C10H10BiN11 in Cmc21 | r2SCAN+rVV10 | average electron effective mass: 8.40 m₀
ZrSe3 in Cmcm | r2SCAN+rVV10 | average electron effective mass: 0.37 m₀
MgZrS3 in P21/m | r2SCAN | average electron effective mass: 0.79 m₀
C16H24Mn2N2O10 in P-1 | r2SCAN+rVV10 | average electron effective mass: 4.40 m₀
CsPdF3 in Pm-3m | r2SCAN | average electron effective mass: 1.80 m₀
BaGa2Se4 in I422 | r2SCAN+rVV10 | average electron effective mass: 0.37 m₀
Rb(O2)4F6 in P-1 | r2SCAN+rVV10 | average electron effective mass: 5.20 m₀
Cs2TiF6 in Fm-3m | r2SCAN | average electron effective mass: 41.00 m₀
PbEuI4 in P2/m | r2SCAN+rVV10 | average electron effective mass: 0.60 m₀
SmPuN2Br in P21/m | r2SCAN | average electron effective mass: 12.00 m₀
Fr4HfS4 in I-42m | r2SCAN+rVV10 | average electron effective mass: 0.39 m₀
Cu2HgSnSe2S2 in C2 | HSE06 + SOC | average electron effective mass: 0.09 m₀